Calculated properties

We ran DFT-HSE06 on Ga2Al2P3Sb (space group P3m1) and found that its V/N is 22.4 Å³ per atom.
We ran DFT-PBEsol on LiAgPtSn (space group F-43m) (remark: without LO-TO splitting) and found that its maximum zone-center phonon frequency (no LO-TO splitting) is 329 cm^-1.
When LaAuSe2 (space group C2/m, monoclinic) (ε_biax = -1% in the (001) plane) is calculated with DFT-r2SCAN, the V/N is 30.2 Å³ per atom.
When InPOS3 (space group P1, triclinic) is calculated with MACE-MPA-0 (machine-learned potential), the K0 is 18 GPa.
When MgPb5SSe5 (space group P2/m, monoclinic) (ε_biax = +1.5% in the (001) plane) is calculated with DFT-HSE06 (remark: without LO-TO splitting), the maximum zone-center phonon frequency (no LO-TO splitting) is 205 cm^-1.
We ran DFT-r2SCAN on BiSbO3 (space group Pna21) and found that its hole effective mass (harmonic mean over directions) is 1.249 m0, its maximum zone-centre vibrational frequency of the computational cell is 667.6 cm^-1 and its ΔH_mix relative to Bi2O3 (Pccn) and Sb2O3 (Pccn) is -14.88 meV atom⁻¹.
When BaCaTe2 (space group P4/mmm, tetragonal) is calculated with DFT-r2SCAN, the V/N is 38.9 Å³ per atom.
When LiSrSb (space group P-6m2) is calculated with PBEsol+D3, the lowest optical-branch frequency at the BZ center (negative for an imaginary mode) is 86.68 cm^-1.